{"compound": "a-SiO2 surface at a coverage of 4.1 OH/nm²", "system": "band of the bend of CH bonded to two C (the 6th highest in wavenumber of 6 such; one mode per cell) at the reacting site after the step O-H* + SiPh(OMe)3 → O-SiPh(OMe)2* + MeOH, cell covering 1.5 square nanometres", "method": "PBEsol", "remark": "not checked against measurements; one small patch, and a learned potential made the glass; the product may have lower forms; rough, from few k-points", "absolute IR intensity A per cell (E ∥ surface, both directions summed) [km/mol]": 0.2}
{"compound": "otherwise H-passivated Si(001)-(2×1) surface", "system": "band of the twist of SiH2 bonded to C and Cl (one mode per cell) at the reacting site after the step SiH2Cl2(g) → SiH2Cl* + Cl* (at the two atoms of one dimer (bare Si and bare C)), cell covering 2.4 square nanometres", "method": "r2SCAN+rVV10", "remark": "not checked against measurements; this method's intensities are noisy on Si and Ge, and weak ones by twofold or more; the product may have lower forms", "absolute IR intensity A per cell (E-field perpendicular to the surface) [km/mol]": 0.4}